| formula | space group | system | theory | remark | result |
|---|---|---|---|---|---|
| SrAg2S2 | I4/mmm | - | GGA-PBEsol | doubtful | directional harmonic mean hole mass ⟨1/m_h*⟩⁻¹ 0.573 m_0 |
| MoNi₂Al | P4/mmm | - | HSE | - | calculated VBM–CBM gap 0.0 eV |
| SrPtO3 | P63mc | - | TPSS | - | atomic volume 15 A^3/atom |
| AuCrS₂ | R3̄m | -2% isotropic strain within the (101̄0) plane | WC | - | net magnetic moment μ 0.0 Bohr magnetons per atom |